According to r2SCAN+rVV10, rhombohedral Al2O3(01-12)/Mo(100) (remark: this method missed its lab check) has a static permittivity of the film's bulk crystal along the normal of 9.78 and an electronic permittivity of the film's bulk crystal along the normal of 3.11.
At the r2SCAN+rVV10 level, rhombohedral Ga2O3(0001)/Ti(0001), which rearranged (remark: this method missed its lab check) shows a static permittivity of the film's bulk crystal along the normal of 17.9 and an electronic permittivity of the film's bulk crystal along the normal of 3.95.
According to r2SCAN+rVV10, P21/c La2Si2O7(001) on P-6m2 WC(10-10) (remark: this method missed its lab check) has a static permittivity of the film's bulk crystal along the normal of 10.7 and an electronic permittivity of the film's bulk crystal along the normal of 3.27.
According to r2SCAN+rVV10, polar orthorhombic ZrO2(100)/Nb(100) (remark: this method missed its lab check) has a static permittivity of the film's bulk crystal along the normal of 21.5 and an electronic permittivity of the film's bulk crystal along the normal of 4.96.
At the r2SCAN+rVV10 level, Cmc21 Si2N2O(110) on Fm-3m HfN(100) (remark: this method missed its lab check) shows a static permittivity of the film's bulk crystal along the normal of 5.92 and an electronic permittivity of the film's bulk crystal along the normal of 3.20.
According to r2SCAN+rVV10, Ca(OH)2(0001)/Pt(111), which rearranged (remark: this method missed its lab check) has a static permittivity of the film's bulk crystal along the normal of 4.34 and an electronic permittivity of the film's bulk crystal along the normal of 2.49.
According to r2SCAN+rVV10, La2Hf2O7(110)/Ti(0001) (remark: this method missed its lab check) has a static permittivity of the film's bulk crystal along the normal of 24.9 and an electronic permittivity of the film's bulk crystal along the normal of 4.33.
At the r2SCAN+rVV10 level, triclinic HfZrO4(001)/WSi2(001) (remark: this method missed its lab check) shows a static permittivity of the film's bulk crystal along the normal of 15.5 and an electronic permittivity of the film's bulk crystal along the normal of 4.53.
According to r2SCAN+rVV10, trigonal SiO2(10-10)/Ir(111) (remark: this method missed its lab check) has a static permittivity of the film's bulk crystal along the normal of 4.51 and an electronic permittivity of the film's bulk crystal along the normal of 2.43.
According to r2SCAN+rVV10, MgF2(100)/RuAl(100) (remark: this method missed its lab check) has a static permittivity of the film's bulk crystal along the normal of 5.29 and an electronic permittivity of the film's bulk crystal along the normal of 1.96.
At the r2SCAN+rVV10 level, MgF2(110)/Au(100) (remark: this method missed its lab check) shows a static permittivity of the film's bulk crystal along the normal of 5.29 and an electronic permittivity of the film's bulk crystal along the normal of 1.96.
At the r2SCAN+rVV10 level, Fd-3m La2Zr2O7(110) on Fm-3m Ir(110) (remark: this method missed its lab check) shows a static permittivity of the film's bulk crystal along the normal of 28.1 and an electronic permittivity of the film's bulk crystal along the normal of 4.48.
At the r2SCAN+rVV10 level, LaYO3(100)/Au(110) (remark: this method missed its lab check) shows a static permittivity of the film's bulk crystal along the normal of 27.6 and an electronic permittivity of the film's bulk crystal along the normal of 4.32.
According to r2SCAN+rVV10, trigonal Si3N4(10-10)/SrRuO3(100) (remark: this method missed its lab check) has a static permittivity of the film's bulk crystal along the normal of 7.84 and an electronic permittivity of the film's bulk crystal along the normal of 4.07.
At the r2SCAN+rVV10 level, Si2N2O(100)/Al(111) (remark: this method missed its lab check) shows a static permittivity of the film's bulk crystal along the normal of 5.38 and an electronic permittivity of the film's bulk crystal along the normal of 3.03.
At the r2SCAN+rVV10 level, Fm-3m ZrO2(111), distorted by relaxation, on P63/mmc Ru(0001) (remark: this method missed its lab check) shows a static permittivity of the film's bulk crystal along the normal of 37.8 and an electronic permittivity of the film's bulk crystal along the normal of 5.33.
At the r2SCAN+rVV10 level, cubic HfO2(110) (distorted by relaxation)/TiAl(101), which rearranged (remark: this method missed its lab check) shows a static permittivity of the film's bulk crystal along the normal of 31.9 and an electronic permittivity of the film's bulk crystal along the normal of 4.93.
According to r2SCAN+rVV10, R-3c AlF3(10-14) on Pm-3m FeCo(110) (remark: this method missed its lab check) has a static permittivity of the film's bulk crystal along the normal of 4.94 and an electronic permittivity of the film's bulk crystal along the normal of 1.98.
At the r2SCAN+rVV10 level, Ca(OH)2(0001)/CoSi2(111) (remark: this method missed its lab check) shows a static permittivity of the film's bulk crystal along the normal of 4.34 and an electronic permittivity of the film's bulk crystal along the normal of 2.49.
According to r2SCAN+rVV10, BaF2(111)/HfN(100) (remark: this method missed its lab check) has a static permittivity of the film's bulk crystal along the normal of 7.33 and an electronic permittivity of the film's bulk crystal along the normal of 2.30.
At the r2SCAN+rVV10 level, BaF2(111)/cubic TaN(100) (remark: this method missed its lab check) shows a static permittivity of the film's bulk crystal along the normal of 7.33 and an electronic permittivity of the film's bulk crystal along the normal of 2.30.
At the r2SCAN+rVV10 level, hexagonal BN(0001)/Ir(111) (remark: this method missed its lab check) shows a static permittivity of the film's bulk crystal along the normal of 3.34 and an electronic permittivity of the film's bulk crystal along the normal of 2.77.
At the r2SCAN+rVV10 level, LaYO3(001)/Cu(110) (remark: this method missed its lab check) shows a static permittivity of the film's bulk crystal along the normal of 30.7 and an electronic permittivity of the film's bulk crystal along the normal of 4.38.
At the r2SCAN+rVV10 level, CaF2(110)/Al(110) (remark: this method missed its lab check) shows a static permittivity of the film's bulk crystal along the normal of 7.05 and an electronic permittivity of the film's bulk crystal along the normal of 2.20.
At the r2SCAN+rVV10 level, La2Zr2O7(110)/Pt(110) (remark: this method missed its lab check) shows a static permittivity of the film's bulk crystal along the normal of 28.1 and an electronic permittivity of the film's bulk crystal along the normal of 4.48.
At the r2SCAN+rVV10 level, orthorhombic SrZrO3(010)/Cu(100) (remark: this method missed its lab check) shows a static permittivity of the film's bulk crystal along the normal of 36.0 and an electronic permittivity of the film's bulk crystal along the normal of 4.25.
According to r2SCAN+rVV10, Ca(OH)2(0001)/hexagonal Co(0001) (remark: this method missed its lab check) has a static permittivity of the film's bulk crystal along the normal of 4.34 and an electronic permittivity of the film's bulk crystal along the normal of 2.49.
According to r2SCAN+rVV10, LaOCl(001)/Nb(110) (remark: this method missed its lab check) has a static permittivity of the film's bulk crystal along the normal of 10.5 and an electronic permittivity of the film's bulk crystal along the normal of 3.95.
At the r2SCAN+rVV10 level, MgAl2O4(100)/WN(10-12) (remark: this method missed its lab check) shows a static permittivity of the film's bulk crystal along the normal of 7.88 and an electronic permittivity of the film's bulk crystal along the normal of 2.94.
According to r2SCAN+rVV10, P3221 SiO2(10-10) on Fm-3m Pt(111) (remark: this method missed its lab check) has a static permittivity of the film's bulk crystal along the normal of 4.51 and an electronic permittivity of the film's bulk crystal along the normal of 2.43.
According to r2SCAN+rVV10, Si2N2O(110)/Ru(0001) (remark: this method missed its lab check) has a static permittivity of the film's bulk crystal along the normal of 5.92 and an electronic permittivity of the film's bulk crystal along the normal of 3.20.
According to r2SCAN+rVV10, CaZrO3(010)/TiAl(110) (remark: this method missed its lab check) has a static permittivity of the film's bulk crystal along the normal of 49.4 and an electronic permittivity of the film's bulk crystal along the normal of 4.23.